formula & symmetry & case & method & remark & result & experiment \\
\hline
Mn2 Ni1 Zn3 & #123 & - & MACE-MPA-0 (machine-learned potential) & - & bulk modulus K 114 GPa & - \\
Ge1 H6 Sr1 & #166 & - & DFT-r2SCAN & - & bulk modulus K 42 GPa & - \\
Zn3Sb2 & R-3c & - & DFT-HSE06 & - & theoretical band gap E$_{g}$ 0.00 eV & - \\
CeFeC2 & Cc & - & DFT-HSE06 & - & theoretical band gap E$_{g}$ 0.52 eV & - \\
C15b MgCu$_{4}$Sn & - & - & DFT-PBEsol & - & density of states N(E) averaged over approximately E$_{F}$ ± 0.2 eV 0.149 states/eV per atom & - \\
F6 Na1 W1 & #225 & - & MS-PBEl & doubtful: it includes the strain energy of another functional's geometry & E$_{f}$ -2.48 eV/atom & F6 Na1 W1 (phase not stated): formation enthalpy -2211 kJ/mol, or -2.864 eV/atom (single crystal) \\
Ga2 O8 Sb1 Ta1 & #65 & at 12 GPa & DFT-HSE06 & - & maximum first-shell Ga–neighbour separation r$_{max}$ 1.957 Å; (V − V$_{0}$)/V$_{0}$ -4.910 % & - \\
Cr1 N6 Nb1 W4 & #187 & AFM, alternating (0001) planes & DFT-HSE06 & - & density of states N(E) averaged over approximately E$_{F}$ ± 0.4 eV 0.338 states/eV per atom; largest local magnetic moment (spin contribution) 3.744 μB & - \\
Sn4GePb3 & P3m1 & - & DFT-PBEsol & - & E$_{f}$ 0.19 eV/atom & - \\
ordered Hf$_{0.75}$Zr$_{0.25}$S$_{1.25}$Te$_{0.75}$ & #156 & - & rev-vdW-DF2 & - & E$_{f}$ -1.38 eV/atom & - \\
RhPt8 & I4/mmm & - & GFN1-xTB (tight binding) & - & wavenumber of the lowest-lying optical phonon at the Brillouin zone centre (negative if imaginary) 73.33 1/cm & - \\
FeMn & Pm-3m & - & DFT (LDA) & - & density of states N(E) averaged over approximately E$_{F}$ ± 0.2 eV 1.308 states/eV per atom; average Fermi velocity 2.885 10⁵ m/s; spin polarization around the Fermi energy 48.35 % & - \\
anatase-type tin dioxide & - & - & DFT-PBEsol & - & theoretical direct gap E$_{g}$,dir 1.864 eV & SnO2 (tetragonal, P42/mnm): band gap 3.6 eV \\
HgZn4S3Se2 & I-4m2 & - & DFT-PBEsol & - & wavenumber of the lowest-lying optical phonon at the Brillouin zone centre (negative if imaginary) 22.46 1/cm & - \\
Ba1 H1 Sb1 & #1 & -1.5% equibiaxial strain in (010) & DFT-PBEsol & - & maximum first-shell Sb–neighbour separation r$_{max}$ 2.917 Å; relative change in the (010) interplanar spacing 1.197 % & - \\
Co2 Pd1 Se4 & #2 & ordered, space group P$\bar{1}$ & DFT-r2SCAN & - & E$_{f}$ -0.26 eV/atom & - \\
B2 cobalt monosilicide & - & AFM, alternating (110) planes & DFT-HSE06 & - & theoretical band gap E$_{g}$ 0.00 eV & - \\
Ir1 Sn1 & #166 & - & HSEsol & doubtful: it includes the strain energy of another functional's geometry & relative total energy (P63/mmc phase taken as zero) 316.5 meV per atom & - \\
Nb2 Ta5 W1 & #44 & - & MACE-MPA-0 (machine-learned potential) & - & wavenumber of the lowest-lying optical phonon at the Brillouin zone centre (negative if imaginary) 70.24 1/cm & - \\
Cu1 Ta2 W5 & #6 & - & DFT-PBEsol & - & V/N 15.7 Å³/atom & - \\
stannite Ag2ZnSiSe4 & I-42m & - & SevenNet-l3i5 (machine-learned potential) & - & V/N 25.0 Å³/atom & - \\
S3 Se2 Te1 V3 & #156 & - & rev-vdW-DF2 & - & theoretical density 5.129 g/cm^3; average nearest-neighbor distance 2.439 Å; lattice parameter a 3.284 Å; cell length c 18.53 Å; mean radius of the first coordination shell around the vanadium site 2.412 Å & - \\
C$_{6}$H$_{12}$Cl$_{2}$HgN$_{4}$Te$_{3}$ & #2 & - & rVV10 & - & directionally averaged hole effective mass (harmonic mean) 3.079 m₀ & - \\
As1 At3 P2 Sr6 & #12 & ε_[100] = -2%, uniaxial & DFT-r2SCAN & - & directionally averaged hole effective mass (harmonic mean) 0.805 m₀; E$_{strain}$ 2.444 meV per atom; uniaxial stress σ (positive in tension) -1.032 GPa & - \\